Simulation summary

Sr6Sn2OF [Fm-3m] by r2SCAN meta-GGA → crystal density 4.77 g cm⁻³, decomposition energy ΔE_d (compound minus competing phases) 111 meV atom⁻¹, cohesive energy (E_coh) 3.70 eV per atom, electronic DOS g(E_F) 0.43 per eV per atom
Bi2Cd2Rb [No. 139] by r2SCAN meta-GGA → crystal density 7.14 g cm⁻³, decomposition energy ΔE_d (compound minus competing phases) 21 meV atom⁻¹, cohesive energy (E_coh) 1.76 eV per atom, electronic DOS g(E_F) 0.43 per eV per atom